{"compound": "monoclinic HfO2", "space_group": "P21/c", "system": "vacancy-Al pair (v_O–Al_Hf), charge +1, on the O site with 3 Hf at 2.04 to 2.14 Å", "method": "DFT-r2SCAN", "Bader effective charge of an individual Hf atom at a distance of 3.1 Å from the defect center [e]": 2.60, "Bader effective charge of an individual Hf atom at a distance of 3.2 Å from the defect center [e]": 2.65, "⟨q_Bader⟩ over 2 O atoms at 3.3 Å from the defect centre [e]": -1.33, "Bader effective charge of an individual Hf atom at a distance of 3.3 Å from the defect center [e]": 2.59, "⟨q_Bader⟩ over 3 O atoms at 3.6 Å from the defect centre [e]": -1.32, "Bader effective charge of an individual O atom at a distance of 3.7 Å from the defect center [e]": -1.36}